Computed values

Formula  Space group  Case  Theory  Remark  Result
VMo2  Cmcm, #63  -  PBEsol  -  DOS within ~0.2 eV of EF 0.537 states/eV per atom
(0 1 0)-oriented Ru2Co3Ni2 surface  Cm, #8  8.9 Å thick  HSE06  doubtful: it includes the strain energy of another functional's geometry  surface energy per unit area 1.92 J/m2
(1 1 0)-oriented BeHgS2 surface  I-42d, #122  5.8 Å thick  WC  -  calculated band gap Eg 2.16 eV
Ba2Sr8Mg  C2/m  -  PBEsol  -  DOS within ~0.4 eV of EF 1.345 states/eV per atom; GH 6.18 GPa; Young's modulus (Voigt–Reuss–Hill average) 15.87 GPa; Poisson's ratio (Voigt–Reuss–Hill average) 0.284; longitudinal sound velocity vl (polycrystalline) 2.591 km s⁻¹; shear sound speed (polycrystalline) 1.423 km s⁻¹